Q: What does HSE06 give for Cl on O's site in Li2HPO3·H2O (P21/c) (site 4e at 0.26 0.14 0.25)?
A: The transition level ε(+/-) measured from the VBM is 3.97 eV and the transition level ε(+/-) measured down from the CBM is 3.94 eV.

Q: What does r2SCAN give for the orthorhombic Ni3Sn2(100) surface (outermost layer Sn, subsurface NiSn)?
A: The E_surf is 1.50 J m⁻².

Task: estimate the r2SCAN result for the Ni3Al7(100) surface (No. 229) (outermost layer 2 Al, subsurface NiAl4).
Answer: work function 4.17 eV

Task: estimate the HSE06 result for the BaCrF4(101) surface (No. 140) (outermost layer F, subsurface Cr, from the bulk band edges).
Answer: electron affinity χ 1.76 eV

Q: What does r2SCAN with HSE06 band edges give for a Ga vacancy (VGa) in Zn2GaO2N (No. 36) (chemical potential limit: equilibrium with host decomposition phases)?
A: The E_form at the VBM (q = +2) is 3.54 eV, the E_form at the VBM (q = +1) is 4.49 eV, the E_form at the VBM (q = -1) is 8.27 eV, the E_form at the VBM (q = -2) is 10.94 eV and the E_form at the VBM (q = -3) is 14.35 eV.

Q: What does r2SCAN give for a self-trapped hole (STH) in MgB2C2 (No. 64) (remark: no self-trapped carrier was found)?
A: The trapping energy is 0.00 eV.

Q: What does r2SCAN give for a random solid solution of Fe0.5Ti0.5Pt3 (No. 221)?
A: The mean absolute spin magnetic moment within Fe atomic spheres is 3.63 μ_B.

Q: What does r2SCAN+U give for the (10-14) surface of MnHfO3 (R-3) (ending in O over 2 O)?
A: The Δz of surface O (positive away from the slab center) is -0.07 Å.